| crystal | space group | case | method | remark | configuration coordinate displacement ΔQ for the +1/0 transition [amu^½ Å] | ΔR_max between charge states +1 and 0 [Å] |
|---|---|---|---|---|---|---|
| monoclinic HfO2 | P21/c | C on O's site next to Sn on Hf's site, on the O site with 3 Hf neighbours at a mean 2.08 Å, net spin 1 μB at charge +1 and 2 μB at charge 0 | HSE06 | one charge is never the lowest (negative U); the spin is unsure | 6.39 | 0.88 |